BaMgAg (I4/mmm); PET-MAD-S 1.6 (machine-learned potential); bulk modulus: 27 GPa